DFT results

At the transition-state theory on rev-vdW-DF2//r²SCAN+rVV10 (no better than guessing on published processes) level, the initial uptake of methoxo(methyl)bis(methylcyclopentadienyl)hafnium with no inhibitor on bare Ru(0001) vs. a-HfO2 (6.7 OH/nm²) (precursor gas at 10 Pa) (remark: this method missed its lab check on sticking probabilities; first steps on ideal surfaces, not a film's selectivity; one patch of a glass that a learned potential made; this approach missed its lab check on selectivity; uptake on HfO2 may be too low; uptake on Ru(0001) may be too high) shows a log10 of the relative uptake rate on Ru(0001) versus HfO2 at 150 °C of 3.9, a log10 of the relative uptake rate on Ru(0001) versus HfO2 at 250 °C of 4.4 and a log10 of the relative uptake rate on Ru(0001) versus HfO2 at 350 °C of 4.9.